| crystal | case | theory | remark | configuration coordinate displacement ΔQ for the +1/-1 transition [amu^½ Å] |
|---|---|---|---|---|
| Si dangling bond (backed by three N) near the interface of SiO2 on Si3N4 (model 2) | at a depth of 5.4 Å in amorphous Si3N4 from interface 1 | HSE06 hybrid DFT | one site in one model; the defect moves or rebonds away from this site; this method missed its lab check; includes rebonding | 9.1 |